Calculated properties

Task: estimate the r2SCAN meta-GGA result for β-Ga2O3 (uniaxial [100] strain of +4.5%).
Answer: computed band gap 2.74 eV
As measured, unstrained Ga2O3 (C2/m) has a band gap of 4.8 eV.